NdAlO3 crystallized in a perovskite lattice (orthorhombic Pnma, fully relaxed, pseudocubic setting with a ≤ b ≤ c) was studied in GGA-PBEsol (remark: functionals give different space groups), where its cell parameter a equals 3.741 Å, its cell parameter along the b axis equals 3.753 Å, its unit-cell edge length c equals 3.753 Å and its volume per f.u. equals 52.70 Å³.
Cl substituting for Al at the Σ11 (113)[1-10] symmetric tilt grain boundary in L12 Al3Sc (GB solute coverage = 1.81 atoms nm⁻²) was studied in PBEsol + Landauer transport (remark: the same calculation in r2SCAN missed its lab check on pure metals' clean boundaries; may not be converged), where its increase in resistance-area product over the clean boundary equals -0.15 fΩ m², its area-specific resistance equals 1.56 fΩ m², its average reflection probability R equals 47.4 % and its Landauer–Büttiker conductance per unit area equals 0.3029 ×10¹⁵ S/m².
Within r2SCAN with half a core hole, an O atom (neighbours Ga at 1.93 Å (which has 4 O), Zn at 1.95 Å (5 O), Ga at 1.97 Å (5 O)) in InGaZnO4 with an amorphous structure (pristine, quenched model 4, 1 eV broadening, energies calibrated against the measured ZnO peak) (remark: not checked against measurements; a learned potential made the glass) is found to have a peak absorption cross section at the oxygen K edge (1st peak out of 4) of 1.27 Mb, an O K-edge XAS intensity at the top of peak 2 of 4 (as a cross section) of 0.76 Mb, an O K-edge NEXAFS cross section at the 3rd of 4 maxima of 0.85 Mb and a peak absorption cross section σ_peak at the oxygen K edge (4th peak out of 4) of 0.59 Mb.
monoclinic (P21/c) HfO2 with Sr on 6.25% of the cation sites and compensating vacancies on 3.12% of the O sites (clamped to the polar phase's (001) plane at +2% biaxial strain, in its own lowest orientation, one quasi-random Hf30Sr2O62 cell) was studied in GGA-PBEsol (remark: not checked against measurements), where its shortest pseudocubic lattice parameter equals 5.123 Å, its pseudocubic lattice parameter b_pc, with a_pc ≤ b_pc ≤ c_pc equals 5.153 Å and its longest cell edge in the pseudocubic setting equals 5.359 Å.
interstitial C at an asymmetric Σ75 (3 -4 0)/(2 -11 10) GB in fcc Rh, 52.2° (site no. 1 of 141 in order of increasing energy from a machine-learning potential, 0.92 solutes per nm²) was studied in r²SCAN, where its minimum C-Rh distance equals 1.99 Å, its Bader charge on the carbon solute equals -0.58 e and its volume of the C solute's Voronoi cell equals 8.9 Å³.
Within PBE0-D3(BJ)//ωB97X-D3(BJ), the gas-phase dissociative ionization e⁻ + AlH2(NEt2) → AlH2⁺ + NEt2 + 2 e⁻ (remark: not checked against measurements) is found to have a 0 K thermochemical threshold energy of 11.00 eV.
Within CCSD(T)//ωB97X-D3(BJ), the gas-phase dissociative electron attachment e⁻ + VO(OiPr) → V(OiPr) + O⁻ (remark: not checked against measurements; some of this molecule's thresholds have a large triples correction) is found to have a 0 K thermochemical threshold energy of 5.32 eV.
Within HSE06 ΔSCF on r2SCAN+rVV10 geometries, a Hf atom (in C6H20HfLaN3O2; bonded to O and 3 N) of the adsorbed product of the step La-O-H* + Hf(NMe2)4 → La-O-Hf(NMe2)3* + HNMe2 (earlier: LaCp3 binds at O-H and loses Cp as CpH, then H2O replaces the grafted group's Cp with OH, releasing CpH (twice)) on OH-terminated α-cristobalite SiO2(101) bearing 4.9 single Si–OH groups per square nanometer (θ = 0.61 nm⁻²) (remark: its lab check passed, but had no case like this; its calibration, in a metal, may not carry over; the product may have lower forms; less sure, as electrons probably drifted into a level that the hole pulls down; less sure for a transition metal in a compound) is found to have a Hf 4f7/2 BE (vs. E_vac of the adsorbate-free surface, one-point calibration to experiment) of 20.60 eV.